Simulation summary

## FeNi₃ (100) surface (space group No. 129), 4.9 Å film
r2SCAN meta-GGA results
calculated VBM–CBM gap: 0.00 eV

## ordered W₀.₈₇₅Mo₀.₁₂₅N (space group No. 3), neutral N-site vacancy (V_N) (site 3 of 3), 32-atom cell, from the pure elements
DFT (PBEsol) results
defect formation energy: 0.16 eV

## AgW₆ (space group No. 12)
DFT (PBEsol) results
calculated VBM–CBM gap: 0.00 eV

## Li2UTe3 (space group C2/m), (010) surface, 6.4 Å film
DFT (PBEsol) results
surface energy γ: 0.89 J m⁻²